| Compound | Space group | Functional | Result |
|---|---|---|---|
| Tl2CN2 | C2/m | HSE06 | computed energy gap 1.94 eV |
| WNBr$_{3}$ | #26 | r2SCAN+rVV10 | ρ$_{calc}$ 4.99 g/cm³; cohesive energy (E$_{coh}$) 4.07 eV per atom |